Q: What does r2SCAN give for Al2 Cu2 S1 Se3 (P1)?
A: The computed band gap is 1.69 eV.

Task: estimate the r2SCAN result for MoRu6Co (Cmm2) (+0.8% uniaxial strain along [010]).
Answer: DOS near E$_F$ (about ±0.2 eV) 0.960 states/eV per atom, E$_{strain}$ 1.312 meV per atom and applied uniaxial stress (σ > 0 for tension) 4.029 GPa